Simulation summary

r2SCAN ΔSCF on r2SCAN+rVV10 geometries run on monoclinic HfO₂ (-111) surface after fluorination (18.3 × 10¹⁴ F atoms/cm²), surface Hf atom (bonded to 4 F and 4 O; 2.2 Å below the adsorbate-free surface's top heavy atom) beside intact adsorbed PH3, θ = 0.76 nm⁻² (remark: its lab check passed, but had no case like this; the surface is metastable, as it has a lower form; its calibration, in a metal, may not carry over; a bond of the surface opens; less sure for a transition metal in a compound) finished: core-level Hf 4f7/2 binding energy (from the vacuum level of the adsorbate-free surface, calibrated to one measured line) = 24.81 eV